At the SevenNet-l3i5 (machine-learned potential) level, a Sn dopant on a Ta site (Sn_Ta) in 2H-tantalum disulfide (site fraction 1/8) (remark: doubtful: it includes the strain energy of another functional's geometry) shows a substitution energy E_sub of 3.48 eV.
According to LDA, an In dopant on a Si site (In_Si) (6-fold site) in benitoite-type BaSi4O9 (site fraction 1/8) has a substitution energy E_sub of 6.05 eV.
According to r2SCAN, a Cd dopant on an In site (Cd_In) in Sc3InO2 (Pmmn) (site fraction 1/4) has a substitution energy E_sub of 0.49 eV.
According to SCAN, a Pb dopant on an Al site (Pb_Al) in Ba2Mg3Al (R-3m) (site fraction 1/4) (remark: doubtful: it includes the strain energy of another functional's geometry) has a substitution energy E_sub of -1.34 eV.
At the HSE06 level, an Au dopant on an Ir site (Au_Ir) (site 1 of 2) in Ti2MnIr2NiAl2 (P-4m2) (site fraction 1/8) shows a substitution energy E_sub of 1.94 eV.
According to HSE06, an Ag dopant on a vanadium site (Ag_V) in L12 VPd3 (site fraction 1/8) (remark: doubtful: it includes the strain energy of another functional's geometry) has a substitution energy E_sub of 1.11 eV.
At the HSE06 level, a Ga dopant on a Zn site (Ga_Zn) in La2PdZn (P2_1/m) (site fraction 1/8) shows a substitution energy E_sub of -0.57 eV.
At the HSE06 level, Mg substituting for Zn in TiAu3Zn2 (P4/mmm) (1 in 8) (remark: doubtful: it includes the strain energy of another functional's geometry) shows a substitution energy E_sub of -0.62 eV.